Calculated properties

Calculations on CrLuSe3 in Pnma with r2SCAN+rVV10 yield a magnetic moment per atom of 0.00 μB per atom.
Calculations on MnCuZn in Imma with PBE yield a magnetic moment per atom of 0.00 μB per atom.